First-principles data

Compound	System	Theory	Remark	Result
am-Al2O3 with a surface OH concentration of 7.2 per nm²	C atom (in a molecule with no bond to the surface; bonded to 2 H, C and Ru; one of 2 alike) of intact adsorbed (2,4-dimethylpentadienyl)(ethylcyclopentadienyl)ruthenium, surface coverage 0.90 nm⁻²	r2SCAN on r2SCAN+rVV10 geometries	one small patch, and a learned potential made the glass; the surface is metastable, as it has a lower form	Bader charge of C (ground state) -0.04 e; Bader charge of C (with the core hole, counting its charge) -1.19 e; adsorbate's gain of Bader electrons with the core hole (which overstates the charge transfer) 0.07
hydroxylated monoclinic ZrO2(-111), with 4.5 bridging OH per nm²	C atom (in C7H10NZr; bonded to 3 H and N) of the adsorbed product of the step O-Zr(C5H5)(NMe2)2* → O-Zr(C5H5)(NMeCH2)* + HNMe2 (earlier: ZrCp(NMe2)3 binds at O-H and loses NMe2 as HNMe2), coverage 0.75 per nm²	r2SCAN on r2SCAN+rVV10 geometries	the product may have lower forms	Bader charge of C (ground state) 0.40 e; Bader charge of C (with the core hole, counting its charge) -0.75 e; adsorbate's gain of Bader electrons with the core hole (which overstates the charge transfer) 0.18
α-cristobalite SiO2(101) with 4.9 single silanols per nm²	C atom (in C4H10O2Sb; bonded to 2 H, O and C; C-O 1.44 Å, C-C 1.51 Å) of the adsorbed product of the step O-H* + Sb(OEt)3 → O-Sb(OEt)2* + EtOH, coverage 0.61 per nm²	r2SCAN on r2SCAN+rVV10 geometries	the product may have lower forms; less sure, as electrons probably drifted into a level that the hole pulls down	Bader charge of C (with the core hole, counting its charge) -0.56 e; adsorbate's gain of Bader electrons with the core hole (which overstates the charge transfer) 0.10
bare monoclinic HfO2(001)	C atom (in C4F4; bonded to 2 F and C, and to O of the surface) of reacted hexafluorobutadiene (split into C4F4 (on Hf and O) and 2 × F (on Hf)), coverage 0.95 per nm²	r2SCAN on r2SCAN+rVV10 geometries	the surface is metastable, as it has a lower form; other products may be lower	Bader charge of C (ground state) 1.67 e